PBEsol run on Mg26O25 in Pmmm, no. 47 finished: shear modulus μ = 46 GPa, Young's modulus E = 110 GPa
r2SCAN run on ε-Bi2O3 in Pccn finished: shear modulus μ = 25 GPa, Young's modulus E = 59 GPa; vs lab value: Bi2O3 (β (tetragonal)): Young's modulus = 90 GPa (490 nm film on fused quartz, (021) oriented, nanoindentation)
r2SCAN+rVV10 run on L10 PdAg finished: shear modulus μ = 47 GPa, Young's modulus E = 129 GPa
r2SCAN run on Ti5Re3OsPd in P4mm finished: shear modulus μ = 86 GPa, Young's modulus E = 228 GPa
r2SCAN+rVV10 run on ZnSnSbAs in Cc, no. 9 finished: shear modulus μ = 31 GPa, Young's modulus E = 78 GPa
r2SCAN run on Hf6Sn3C4 in P-6m2, no. 187 finished: shear modulus μ = 98 GPa, Young's modulus E = 242 GPa
r2SCAN run on Ni2RhSi6 in I4/mmm, no. 139 finished: shear modulus μ = 65 GPa, Young's modulus E = 172 GPa
r2SCAN run on Tc3Al5B in Cmcm, no. 63 finished: shear modulus μ = 93 GPa, Young's modulus E = 240 GPa
r2SCAN run on ThPt3 in Pm-3m, no. 221 finished: shear modulus μ = 43 GPa, Young's modulus E = 119 GPa
r2SCAN run on rutile-type TaO2 finished: shear modulus μ = 115 GPa, Young's modulus E = 302 GPa
r2SCAN run on β-Ca2SiO4 in P21/c finished: shear modulus μ = 56 GPa, Young's modulus E = 145 GPa; vs lab value: Ca2SiO4 (phase not stated): Young's modulus = 140 GPa
r2SCAN run on Ti6Ta3Au4C6 in R3m, no. 160 finished: shear modulus μ = 100 GPa, Young's modulus E = 257 GPa
r2SCAN+rVV10 run on LiBSe2 in P-4m2 finished: shear modulus μ = 28 GPa, Young's modulus E = 74 GPa
r2SCAN run on KC3ON4H in P2_1/c, no. 14 finished: shear modulus μ = 14 GPa, Young's modulus E = 37 GPa
r2SCAN+rVV10 run on TaNb2Bi in P4/nmm, no. 129 finished: shear modulus μ = 30 GPa, Young's modulus E = 79 GPa
r2SCAN+rVV10 run on GeSb7Te4 in P-3m1, no. 164 finished: shear modulus μ = 11 GPa, Young's modulus E = 32 GPa
r2SCAN run on Ti2ZnSb3 in P-4m2, no. 115 finished: shear modulus μ = 60 GPa, Young's modulus E = 148 GPa
r2SCAN run on Dy2O3 in P-3m1 finished: shear modulus μ = 55 GPa, Young's modulus E = 147 GPa; vs lab value: Dy2O3 (Ia-3): shear modulus = 65 GPa (ceramic, 298 K, extrapolated to zero porosity), Young's modulus = 168 GPa (ceramic, 298 K, extrapolated to zero porosity)
r2SCAN run on Be2Si2C3 in P-4m2 finished: shear modulus μ = 216 GPa, Young's modulus E = 488 GPa
r2SCAN run on Ti3Ta2V4C6 in C2/m, no. 12 finished: shear modulus μ = 152 GPa, Young's modulus E = 377 GPa
r2SCAN run on L10 MnIr in P4/mmm, no. 123 finished: shear modulus μ = 151 GPa, Young's modulus E = 369 GPa
r2SCAN run on Ta2Ni23CuIn4Te4 in Amm2 finished: shear modulus μ = 64 GPa, Young's modulus E = 168 GPa
r2SCAN+rVV10 run on GaAlAs2O8 in P-1 finished: shear modulus μ = 146 GPa, Young's modulus E = 364 GPa
r2SCAN run on Hf3N4 in Cmcm, no. 63 finished: shear modulus μ = 137 GPa, Young's modulus E = 347 GPa
r2SCAN+U run on Mg5Cr7O16 in C2221 finished: shear modulus μ = 79 GPa, Young's modulus E = 208 GPa
r2SCAN run on Sc8C5 in C2/m finished: shear modulus μ = 48 GPa, Young's modulus E = 125 GPa
r2SCAN run on Al2CS in Pna21 finished: shear modulus μ = 73 GPa, Young's modulus E = 183 GPa
r2SCAN run on EuAg15BeAl7B8O32 in P1, no. 1 finished: shear modulus μ = 48 GPa, Young's modulus E = 131 GPa
r2SCAN run on NiBi in Cmcm finished: shear modulus μ = 32 GPa, Young's modulus E = 86 GPa
r2SCAN run on HgCd3O4 in Pmn21 finished: shear modulus μ = 12 GPa, Young's modulus E = 33 GPa
r2SCAN run on Ta6Ni16Ge3As4 in I4/mmm, no. 139 finished: shear modulus μ = 87 GPa, Young's modulus E = 232 GPa
r2SCAN run on Cu3PSe4 in Pmn2_1, no. 31 finished: shear modulus μ = 31 GPa, Young's modulus E = 82 GPa